Calculated properties

r2SCAN meta-GGA gives Ir2Ti3Zr3 (space group R32) (remark: doubtful: the cell and its end members may not have kept one structure) a Ti3Ir–Zr3Ir mixing energy (Pm-3n endmembers as reference) of 36.31 meV/atom.